Simulation summary

Ti3Ta4VC4 (P3m1), Hf substituting for Ti (site 1 of 3), 1 in 12 by r2SCAN+SOC → density of states within about 0.4 eV of the Fermi energy 0.569 states/eV per atom
PdIn (Pm-3m), Ru substituting for Pd, 1 in 16 by hybrid DFT (HSE06) → density of states within about 0.4 eV of the Fermi energy 0.259 states/eV per atom
VMoSb4 (Cm) by DFT (PBEsol) → density of states within about 0.4 eV of the Fermi energy 0.523 states/eV per atom
SnGe2Si2 (Imm2), neutral Sn vacancy (site 2 of 2), 30-atom cell by DFT (PBEsol) → density of states within about 0.4 eV of the Fermi energy 0.211 states/eV per atom